First-principles data

Mn_5 cluster on the clean RuAl(110) surface (most stable isomer lying flat on the surface) was studied in DFT-PBEsol, where its minimum Mn–Mn distance within the cluster equals 2.43 angstrom, its shortest distance to a surface Ru atom equals 2.42 angstrom, its sum of the Bader charges of the cluster atoms equals 0.83 e, its Hirshfeld-partitioned net spin moment on the supported cluster equals 11.4 μB and its energy to detach the cluster from the support with its shape held frozen (positive if bound) equals 14.10 eV.

a 6-atom Mn cluster on Ru(0001), with a quarter layer of O in hcp hollows (2×2) (lowest flat-lying form) was studied in r2SCAN+rVV10 (remark: the slab's magnetism may be an artefact), where its minimum Mn–Mn distance within the cluster equals 2.62 angstrom, its shortest distance to a surface O atom equals 1.95 angstrom, its sum of the Bader charges of the cluster atoms equals 3.00 e, its Hirshfeld-partitioned net spin moment on the supported cluster equals 9.9 μB and its energy to detach the cluster from the support with its shape held frozen (positive if bound) equals 14.33 eV.